{"formula": "AgCuGa4", "sg": "P4/mmm", "case": "substitutional Pb on the Ag site (Pb_{Ag}), 1 in 4", "xc": "r2SCAN+rVV10", "substitution energy [eV]": 0.72}
{"formula": "Cr4CP3", "sg": "C2", "xc": "r²SCAN", "mean distance from P to its 9 nearest neighbours [Å]": 2.383, "mean distance from C to its 9 nearest neighbours [Å]": 2.348}